Simulation summary

At the HSE06 level, ordered CdS0.2Te0.8(100) surface (Imm2, #44) (6.7 Å film) shows an E_surf of 0.27 J/m2.
At the r2SCAN level, CoCuSn2(10-10) surface (P-3m1, #164) (10.3 Å film) shows an E_surf of 1.17 J/m2.
At the MACE-MPA-0 (machine-learned potential) level, As substituting for S (next to 3 Mo) in TaMoSSe3 (P3m1) (1 in 6) (remark: doubtful: it includes the strain energy of another functional's geometry) shows a ΔE_sub of 1.50 eV.
According to HISS, LaYBi (P4/nmm) has a volume of 32.5 Å^3/atom.